Simulation summary

compound, case, functional, remark, result
α-cristobalite SiO2(101) with 4.9 single silanols per nm², "C atom (in a molecule with no bond to the surface; bonded to 3 H and C; one of 2 alike) of intact adsorbed SiMe3(NEt2), coverage 0.61 per nm²", r²SCAN ΔSCF on r²SCAN+rVV10 geometries, "its lab check passed, but had no case like this", "core-level C 1s binding energy (from the vacuum level of the adsorbate-free surface, calibrated to one measured line) 290.20 eV"
"Mo(110), with half a layer of O in threefold hollows (2×1)", "C atom (bonded to 2 H, N and C) of intact adsorbed BuNH2, coverage 0.89 per nm²", RPBE ΔSCF on r²SCAN+rVV10 geometries, "its lab check passed, but had no case like this", "core-level C 1s binding energy (from the Fermi level, calibrated to one measured line) 285.90 eV"